Simulation summary

[optB86b-vdW on r2SCAN geometries] cobalt disilicide (Fm3̄m), Mg dissolved, rich limits set by the pure elements or spontaneous vacancies, ignoring other compounds (remark: the same calculation in r2SCAN missed its lab check; this route is in doubt): equilibrium activation energy of diffusion by Si vacancies, from its most stable site (Co-rich) = 2.97 eV, equilibrium activation energy of diffusion by Si vacancies, from its most stable site (Si-rich) = 3.64 eV
[RPBE on r2SCAN geometries] titanium disilicide (Fddd), Pd dissolved, rich limits set by the pure elements or spontaneous vacancies, ignoring other compounds (remark: the same calculation in r2SCAN missed its lab check; this route is in doubt): equilibrium activation energy of diffusion by Si vacancies, from its most stable site (Ti-rich) = 1.93 eV, equilibrium activation energy of diffusion by Si vacancies, from its most stable site (Si-rich) = 3.79 eV
[RPBE on r2SCAN geometries] molybdenum disilicide (I4/mmm), Al dissolved, rich limits set by the pure elements or spontaneous vacancies, ignoring other compounds (remark: the same calculation in r2SCAN missed its lab check; may not be converged with the cell's size; this route is in doubt): equilibrium activation energy of diffusion by Si vacancies, from its most stable site (Mo-rich) = 2.13 eV, equilibrium activation energy of diffusion by Si vacancies, from its most stable site (Si-rich) = 2.82 eV
[optB86b-vdW on r2SCAN geometries] nickel monosilicide (Pnma), Mg dissolved, rich limits set by the pure elements or spontaneous vacancies, ignoring other compounds (remark: the same calculation in r2SCAN missed its lab check; this route is in doubt): equilibrium activation energy of diffusion by Si vacancies, from its most stable site (Ni-rich) = 2.20 eV, equilibrium activation energy of diffusion by Si vacancies, from its most stable site (Si-rich) = 3.18 eV
[r2SCAN] tantalum disilicide (P6₂22), Cu dissolved, rich limits set by the pure elements or spontaneous vacancies, ignoring other compounds (remark: this method missed its lab check): equilibrium activation energy of diffusion by Si vacancies, from its most stable site (Ta-rich) = 2.47 eV, equilibrium activation energy of diffusion by Si vacancies, from its most stable site (Si-rich) = 3.16 eV
[PBEsol on r2SCAN geometries] tungsten disilicide (I4/mmm), La dissolved, rich limits set by the pure elements or spontaneous vacancies, ignoring other compounds (remark: the same calculation in r2SCAN missed its lab check; may not be converged with the cell's size; this route is in doubt): equilibrium activation energy of diffusion by Si vacancies, from its most stable site (W-rich) = 1.18 eV, equilibrium activation energy of diffusion by Si vacancies, from its most stable site (Si-rich) = 3.01 eV